Calculated properties

Q: What does DFT-LDA give for IrAl2 [Fm-3m]?
A: The elastic tensor component C<sub>44</sub> is 44.83 GPa, the VRH Poisson's ratio is 0.368, the polycrystalline longitudinal sound velocity is 5.023 km/s, the polycrystalline transverse sound velocity is 2.292 km/s and the Debye temperature from elastic constants is 303.1 K.

Q: What does r2SCAN meta-GGA give for GeO<sub>4</sub>W [P4/mmm]?
A: The E<sub>f</sub> is -1.54 eV per atom.

Q: What does vdW-DF-cx give for Al<sub>2</sub>CLuNO [R-3m] (remark: doubtful: it includes the strain energy of another functional's geometry)?
A: The E<sub>f</sub> is -1.72 eV per atom.

Task: estimate the r2SCAN meta-GGA result for C<sub>3</sub>Si<sub>2</sub>V [Cmc2<sub>1</sub>] (Cmc21 ordering, 56% unlike pairs).
Answer: E<sub>f</sub> -0.07 eV per atom

Task: estimate the HSE06 hybrid DFT result for ordered MoVS<sub>1.5</sub>Te<sub>2.5</sub> [P3m1].
Answer: calculated electronic band gap 0.00 eV

Q: What does PET-OMat-S (machine-learned potential) give for CrI<sub>6</sub>MgRb [P312]?
A: The bulk modulus is 11 GPa.

Task: estimate the MS-PBEl result for CrGeO3 [Pmma] (spins alternating (100) planes) (remark: doubtful: it includes the strain energy of another functional's geometry).
Answer: energy referenced to the state obtained from a ferromagnetic (FM) initial guess -58.94 meV per Cr atom

Q: What does DFT (PBEsol) give for C<sub>2</sub>LiO<sub>2</sub> [C2/m]?
A: The G<sub>VRH</sub> is 15.26 GPa, the VRH Young's modulus is 40.80 GPa, the VRH Poisson's ratio is 0.337, the polycrystalline longitudinal sound velocity is 5.723 km/s and the polycrystalline transverse sound velocity is 2.839 km/s.

Q: What does HSE06 hybrid DFT give for pyrochlore Bi2Sn2O7 [Fd-3m] (+2% uniaxial strain along [110])?
A: The absorption edge at α = 10 μm⁻¹ is 4.665 eV, the reflectivity R(λ = 589 nm) is 15.43 %, the n(589 nm) is 2.294, the optical constant k at λ = 589 nm is 0.000, the n(193 nm) is 2.686 and the optical constant k at λ = 193 nm is 1.427.

Task: estimate the HSE06 hybrid DFT result for LaY5Sc2O12 [P1] (at 9 GPa).
Answer: calculated electronic band gap 6.23 eV

Task: estimate the r2SCAN meta-GGA result for Al<sub>3</sub>AsS<sub>3</sub> [Cm].
Answer: 50th-percentile optical transition energy 6.397 eV

Q: What does DFT (PBEsol) give for Ag<sub>3</sub>Cu<sub>2</sub>In<sub>2</sub>Ni [R3m]?
A: The atomic volume is 15.6 Å3/atom.

Task: estimate the EAM (force field) result for PdNi6 [R-3m] (remark: without LO-TO splitting).
Answer: ω<sub>max</sub>(Γ) 308 cm-1

Q: What does N12 give for ScHfP2 [R-3m]?
A: The atomic volume is 16.9 Å3/atom.

Task: estimate the r2SCAN meta-GGA result for C<sub>4</sub>CoY<sub>3</sub> [C2/m].
Answer: atomic volume 14.4 Å3/atom

Task: estimate the DFT (PBEsol) result for TaSiP [P4/nmm].
Answer: atomic volume 14.8 Å3/atom